Calculated properties

- Ti-doped InGaZnO4 (R3m, 6.25% of Zn sites, 7.7×10²⁰ cm⁻³), crystal with Ga and Zn in separate layers, periodic array of neutral dopants, at the undoped r2SCAN lattice, no spin-orbit coupling: LAK on r2SCAN geometries (remark: not checked against measurements) mean energy of the third-lowest Ti d level in the conduction band (above the valence band edge) 4.75 eV, bottom of the third-lowest Ti d level in the conduction band (above the valence band edge) 4.66 eV, top of the third-lowest Ti d level in the conduction band (above the valence band edge) 4.91 eV, filling of the third-lowest Ti d level in the conduction band 0.0 %, share on Ti of the third-lowest Ti d level in the conduction band 54 %
- titanium-doped SnO2 (space group P42/mnm) with 4.17% of the tin substituted (1.1×10²¹ dopant atoms/cm³), periodic array of neutral dopants, at the undoped r2SCAN lattice, no spin-orbit coupling: DFT (r2SCAN) (remark: not checked against measurements) mean energy of the third-lowest Ti d level in the conduction band (above the valence band edge) 5.28 eV, bottom of the third-lowest Ti d level in the conduction band (above the valence band edge) 4.85 eV, top of the third-lowest Ti d level in the conduction band (above the valence band edge) 5.68 eV, filling of the third-lowest Ti d level in the conduction band 0.0 %, share on Ti of the third-lowest Ti d level in the conduction band 36 %